Calculated properties

orthorhombic LiAgAuTaTe4 (P222) / PET-OMAD-S (machine-learned potential) / E_f: -0.30 eV atom⁻¹
trigonal PdGe4 (P3_121) / DFT (r2SCAN) / E_f: 0.05 eV atom⁻¹